crystal; space group; functional; maximum phonon frequency at Γ (simulation cell) [1/cm]
Cd1 Ti2; C2/m; PET-MAD-S 1.6 (machine-learned potential); 294.9